GGA-PBEsol predicts that SrGeV2O8(100) surface (space group C2/m) (film thickness 8.4 Å) has an electron affinity (EA) of 5.4 eV. MVS predicts that a 2D sheet of TeSe2 (space group C2/m) (2 ML) has an electron affinity (EA) of 3.8 eV. GGA-PBEsol gives the (11-20) surface of La2AsSb (space group P63/mmc) (6.6 Å film) an electron affinity (EA) of 3.4 eV. rev-vdW-DF2 predicts that a 2D sheet of LuInI6 (space group C2) (2 ML) has an electron affinity (EA) of 4.9 eV. r²SCAN+D3(BJ)+SOC predicts that the (11-20) surface of Sr2AsCl (space group R-3m) (11.1 Å film) has an electron affinity (EA) of 2.4 eV. GAM gives BaIrSbO6(11-20) surface (space group P312) (film thickness 10.6 Å) an electron affinity (EA) of 5.2 eV. r²SCAN+rVV10 predicts that a 2D sheet of HgGaTeI (space group P3m1) (3 ML) (remark: doubtful) has an electron affinity (EA) of 3.7 eV. r2SCAN meta-GGA predicts that SrCa3Ge2(110) surface (space group Pmc21) (film thickness 8.5 Å) has an electron affinity (EA) of 2.2 eV.